Calculated properties

* BaSnS2 [P21/c]: r2SCAN+D4 formation energy -1.52 eV per atom